First-principles data

orthorhombic CdAlInO₄ (Imma, #74) | r2SCAN+D3(BJ) | volume: 12 Å^3/atom
D1a WNi₄, under uniaxial strain of -2.4% in the [110] direction | r2SCAN+SOC | computed band gap: 0.0 eV
orthorhombic Ga₃AlSbAs₃ (Amm2, #38) | PBEsol | bulk elastic modulus: 64 GPa
cubic YbNi₄Cd (F4̄3m, #216) | SevenNet-0 (machine-learned potential) (remark: without LO-TO splitting) | highest optical phonon frequency at Γ: 265 cm⁻¹
MgZnY4O8 (F-43m) | r2SCAN+D3(BJ) | average electron effective mass: 0.45 m₀
rhombohedral InGa₃AsP₃ (R3m, #160) | r2SCAN (remark: without LO-TO splitting) | highest optical phonon frequency at Γ: 374 cm⁻¹
tetragonal Pt₃RhCu₂Al₆ (I4mm, #107), ε_biax = +2% in the (001) plane | N12 | computed band gap: 0.0 eV
orthorhombic Al₃B₂Sb₅ (Imm2, #44) | TASK | computed band gap: 0.9 eV
hexagonal Ba₂CaCl₆ (P6̄2m, #189), in the unit cell of Ba₂SrCl₆ | r2SCAN+D3(BJ) | computed E_g^dir: 4.796 eV
MgCd2ZnO4 (P3m1) | PBEsol (remark: doubtful) | c-axis component of the lattice thermal conductivity tensor at 300 K: 4.168 W/m-K
Be4Si3CN8 (C2) | HSE06+BSE | refractive index at 589 nm including excitonic effects: 2.130
InNiSn (P4/nmm) | PBEsol | intrinsic resistivity at 300 K: 16 micro-ohm cm
monoclinic lithium stannate (C2/c, #15) | r2SCAN | static dielectric constant κ: 7
orthorhombic CuSn₄ (Ccce, #68), under uniaxial strain of -2% in the [010] direction | PBEsol (remark: without LO-TO splitting) | highest optical phonon frequency at Γ: 163 cm⁻¹
orthorhombic CaPd₂As₂P₂ (Immm, #71) | r2SCAN | avg. distance from As to its 4 NNs: 2.407 Å
Sr2H4SeS3 (Cm) | PBE0 | computed band gap: 5.0 eV
CaAuAs (P63mc) | PET-OMAD-S (machine-learned potential) (remark: without LO-TO splitting) | highest optical phonon frequency at Γ: 221 cm⁻¹
K2NiF4-type barium orthostannate | MN15-L | computed band gap: 3.6 eV
LaRu2GeAs (I4mm) | PBEsol | intrinsic resistivity at 300 K: 24 micro-ohm cm
orthorhombic Mg₃Zn₂O₅ (Immm, #71), at p = 4 GPa | PBEsol | lowest optical phonon frequency at Γ (imaginary shown as negative): 132.8 cm⁻¹ | κ_l,avg (300 K): 14.85 W/m-K | isotopically pure lattice thermal conductivity κ_pure at 300 K, averaged over x, y and z: 15.17 W/m-K
tetragonal CaRhNiSi₂ (I4̄m2, #119) | HSEsol | bulk elastic modulus: 133 GPa
monoclinic GeSbTe₃ (P2₁/m, #11) | LDA | volume: 28 Å^3/atom
tetragonal Li₂RaPbSe₄ (I4̄2m, #121), in the unit cell of Li₂RaGeSe₄ | r2SCAN | mean distance to the closest neighbouring atom: 2.688 Å | average distance from the Pb site to its 4 nearest neighbors: 2.606 Å
monoclinic Ag₂CdGeS₂Te₂ (C2, #5) | MS2 (remark: doubtful: it includes the strain energy of another functional's geometry) | formation energy: -0.2 eV atom⁻¹